Calculated properties

Pd2Si (space group P-62m), B trapped at a vacancy of Pd, the lowest of the inequivalent Pd sites, B next to 2 Si and 4 Pd | r2SCAN | shortest B-Si interatomic distance: 2.09 Å | shortest B-Pd interatomic distance: 2.13 Å | d(B–nearest occupied ideal Pd site): 1.72 Å | shortest B–V_Pd distance: 1.9 Å